SiSbSe$_{3}$ (R$\bar{3}$), isolated sheet, number of layers: 2 by HSE06+D3 → E$_{vac}$ − E$_{VBM}$ 5.60 eV
RbGeSbBr$_{6}$(11$\bar{2}$0) surface (P312), d$_{slab}$ = 3.6 Å by PBEsol+D3(BJ) → E$_{vac}$ − E$_{VBM}$ 5.83 eV
HgZn4Se2Te3 (R3m), (11-20) surface, 6.3 Å film by HSE06 hybrid DFT → E$_{vac}$ − E$_{VBM}$ 5.82 eV
Mg$_{3}$BN$_{3}$(1 1 0) surface (P4/mmm), d$_{slab}$ = 10.9 Å by DFT-LDA → E$_{vac}$ − E$_{VBM}$ 4.02 eV
TiSi$_{2}$C$_{3}$(11$\bar{2}$0) surface (P3m1), d$_{slab}$ = 6.3 Å by DFT (PBEsol) → E$_{vac}$ − E$_{VBM}$ 4.65 eV
MgCdHgS$_{3}$(0 1 0) surface (Imm2), d$_{slab}$ = 10.3 Å by DFT (PBEsol) → E$_{vac}$ − E$_{VBM}$ 5.85 eV
KN$_{3}$(11$\bar{2}$0) surface (R$\bar{3}$m), d$_{slab}$ = 4.1 Å by optB88-vdW → E$_{vac}$ − E$_{VBM}$ 5.12 eV
YLF (LiYF$_{4}$), (1 0 1) slab, d$_{slab}$ = 9.3 Å by DFT (PBEsol) (remark: doubtful: the cell's symmetry or starting geometry may have kept it from a lower structure) → E$_{vac}$ − E$_{VBM}$ 8.10 eV
SnTiO$_{3}$(0 1 0) surface (P2$_{1}$/m), d$_{slab}$ = 7.5 Å by PBEsol+U → E$_{vac}$ − E$_{VBM}$ 5.76 eV
BaSe2S (P-421m), (100) surface, 3.5 Å film by HSE06 hybrid DFT → E$_{vac}$ − E$_{VBM}$ 4.76 eV
ZnAs2 (P43212), (001) surface, 9.7 Å film by PBEsol+U → E$_{vac}$ − E$_{VBM}$ 4.76 eV
YTlSeTe (P-6m2), (11-20) surface, 10.5 Å film by mBEEF → E$_{vac}$ − E$_{VBM}$ 4.64 eV
KNa$_{2}$Sb(1 1 0) surface (Fm$\bar{3}$m), d$_{slab}$ = 8.2 Å by DFT (PBEsol) → E$_{vac}$ − E$_{VBM}$ 3.35 eV
PbSnSTe(0 1 0) surface (Cm), d$_{slab}$ = 8.6 Å by r2SCAN meta-GGA → E$_{vac}$ − E$_{VBM}$ 4.67 eV
Cs$_{4}$KH$_{5}$(11$\bar{2}$0) surface (R$\bar{3}$m), d$_{slab}$ = 4.3 Å by GAM → E$_{vac}$ − E$_{VBM}$ 3.17 eV
Pb$_{2}$STe(0 0 1) surface (C2/m), d$_{slab}$ = 14.3 Å by HISS → E$_{vac}$ − E$_{VBM}$ 4.48 eV